Crystal	Case	Theory	Remark	Al 2p3/2 core-level shift with respect to the substrate line [eV]
pristine (0001) facet of α-phase Al<sub>2</sub>O<sub>3</sub>	surface Al atom (bonded to 3 O, and to N of the adsorbate; 0.4 Å above the adsorbate-free surface's top heavy atom; one of 3 alike) beside intact adsorbed Al(NMe2)3, adsorbate coverage of 0.73 per nm²	PBEsol ΔSCF on r2SCAN+rVV10 geometries	its lab check passed, but had no case like this; partly dissociated, with a bond stretched by over 18%	-0.23